Simulation summary

Zr2InN MAX phase, under biaxial strain of +1.6% in the (0001) plane / GGA-PBEsol / N(E) within ~0.2 eV of E_F: 0.430 states/eV per atom / half-trace of the in-plane stress tensor (compression negative): 3.702 GPa
Co5NiCu4 [P3m1] / SevenNet-0 (machine-learned potential) / shear modulus (VRH average): 47.21 GPa / modulus of elasticity (Hill average): 129.4 GPa / elastic tensor component C11: 254.0 GPa / elastic tensor component C12: 160.8 GPa / elastic tensor component C13: 103.3 GPa / elastic tensor component C33: 263.9 GPa
InAl5SbAs5 [P3m1, No. 156], under an applied pressure of 1 GPa / PET-OMAD-S (machine-learned potential) / volume per atom: 24.3 Å³/atom
IrAgCuAl5 [P3m1, No. 156] / M06-SX / theoretical band-gap energy: 0.00 eV
YGe2 [P6/mmm, No. 191] / r²SCAN / volume per atom: 21.6 Å³/atom
RbFeCl3 [Pm-3m, No. 221] / r²SCAN / crystallographic density D_x: 3.428 g/cm^3 / average nearest-neighbor distance ⟨d_NN⟩: 2.670 angstrom / unit-cell parameter a: 4.932 angstrom / average of the 6 shortest interatomic distances from the Fe site: 2.466 angstrom
MgAuZn2Ge [I4mm] / PET-OMat-S (machine-learned potential) / shear modulus (VRH average): 17.50 GPa / modulus of elasticity (Hill average): 48.37 GPa / elastic tensor component C11: 80.46 GPa / elastic tensor component C12: 58.94 GPa / elastic tensor component C13: 43.20 GPa / elastic tensor component C33: 191.2 GPa
Mg3P2 [C2/m, No. 12], under biaxial strain of -2.4% in the (001) plane / HSE / largest Mg–ligand distance in the first coordination shell: 3.028 angstrom / strain perpendicular to the (001) plane: 1.298 %
Li4CuBr5 [R3m, No. 160] / HSE / volume per atom: 24.7 Å³/atom
Cd2SnZn2Te5 [Cm, No. 8], ordering with Cm symmetry, 53% of pairs unlike / PET-MAD-S 1.6 (machine-learned potential) / ΔH_f: -0.44 eV/atom
RbPdF6 [R-3m, No. 166] / PBEsol+DMFT / maximum long-time d-shell magnetic moment in the paramagnetic phase: 0.746 μ_B / maximum equal-time d-shell moment: 1.391 μ_B
Ba2AuAg3Ge4 [P-4m2], at 3 GPa / PET-OMat-S (machine-learned potential) / volume per atom: 22.7 Å³/atom
Pb2SBr2 [R-3m, No. 166] / r2SCAN+rVV10 / m_e*: 0.31 m₀
Al2SSe2 [Cc, No. 9], -1% axial strain in the [001] direction / r²SCAN / volume per atom: 24.2 Å³/atom
Na2HgMnCl6 [R3, No. 146], antiferromagnetic order between adjacent (10-11) planes / HSE / theoretical band-gap energy: 3.03 eV
X2-Y2SiO5 [C2/c], -1% biaxial strain in the (001) plane / SevenNet-l3i5 (machine-learned potential) / elastic strain energy: 1.887 meV per atom / half-trace of the in-plane stress tensor (compression negative): -2.205 GPa
Ir8Ni [I4/mmm], +2% biaxial strain in the (110) plane / WC / 589 nm reflectivity: 76.40 % / index of refraction n for 589 nm light: 2.709 / Im(ñ) at 589 nm: 5.671 / index of refraction n for 193 nm light: 0.984 / Im(ñ) at 193 nm: 1.819
C4H20B4Cl2N2O6 [P-1, No. 2], under an applied pressure of 2 GPa / optB88-vdW / theoretical E_g^dir: 4.036 eV
La2Ir4GeSi3 [P-4m2, No. 115], under biaxial strain of -3.6% in the (001) plane / LDA / N(E) within ~0.2 eV of E_F: 0.601 states/eV per atom
Sn8TeS7 [Cm] / r2SCAN+rVV10 / volume per atom: 25.9 Å³/atom
Ge7C [P-43m, No. 215] / GFN1-xTB (tight binding) / N(E) within ~0.2 eV of E_F: 0.092 states/eV per atom
SrCo3 [R-3m, No. 166], constrained to the SrCu3 lattice / r²SCAN / average nearest-neighbor distance ⟨d_NN⟩: 2.529 angstrom / average of the 6 shortest interatomic distances from the Co site: 2.433 angstrom
Sc5BiSiSe3S2 [Cm, No. 8] / r²SCAN / crystallographic density D_x: 4.827 g/cm^3 / average nearest-neighbor distance ⟨d_NN⟩: 2.574 angstrom / unit-cell parameter a: 6.797 angstrom / b: 12.04 angstrom / c: 6.823 angstrom / β (conventional cell): 110.0 °
Ta5W3 [P4/mmm, No. 123], -0.8% axial strain in the [001] direction / TASK / N(E) within ~0.2 eV of E_F: 0.835 states/eV per atom
Sb2Ga2SSe5 [P-3m1], -0.5% uniaxial strain along [11-20] / rev-vdW-DF2 / N(E) within ~0.2 eV of E_F: 0.178 states/eV per atom / elastic strain energy: 0.145 meV per atom / stress along the uniaxial loading direction (positive for tension): -0.378 GPa
C2H3P [Cmc21, No. 36], under an applied pressure of 4.5 GPa / vdW-DF-C09 / minimum optical phonon frequency ω_min at the Γ point (imaginary modes negative): 95.69 cm-1
Hf2TiW3C2 [P3m1, No. 156] / HSE / N(E) within ~0.2 eV of E_F: 0.522 states/eV per atom
Si2HCl5 [P21/c, No. 14] / rVV10 / harmonic average of the effective mass of holes over crystal directions: 2.634 m₀
Sr4CaHg [P4/mmm, No. 123] / rev-vdW-DF2 / N(E) within ~0.2 eV of E_F: 1.167 states/eV per atom
Sc2Cu2Ga [P4/mbm], -1.2% uniaxial strain along [110] / r²SCAN (remark: doubtful) / N(E) within ~0.2 eV of E_F: 0.675 states/eV per atom / elastic strain energy: 0.969 meV per atom
BaTiS3 [P4mm, No. 99] / GGA-PBEsol / elastic tensor component C44: 37.77 GPa / Poisson's ratio (Hill): 0.275 / longitudinal sound speed in the polycrystalline material: 5.256 km s⁻¹ / speed of sound (shear waves, polycrystal): 2.927 km s⁻¹ / θ_D from the mean sound velocity: 348.5 K
R-Nb2O5 [C2/m], +1.5% biaxial strain in the (100) plane, other dimensions held / HSE / m_e*: 0.73 m₀ [measured: unstrained Nb2O5 (phase not stated): electron mass 3 m_e (density-of-states)]